An In atom (bonded to 6 O at 2.04 to 2.44 Å) in a-InGaZnO4 (low density, 5.24 g/cc) (no defects, quench #4) was studied in r2SCAN with semicore states (remark: such values missed their lab check, which had only other elements; a learned potential made the glass; the sign means little, as η is near 1), where its ¹¹⁵In C_Q equals 364 MHz.